Simulation summary

| compound | space group | theory | theoretical smallest direct gap [eV] |
|---|---|---|---|
| Cd2Zn4S5Te | P3 | evGW0@r²SCAN | 2.964 |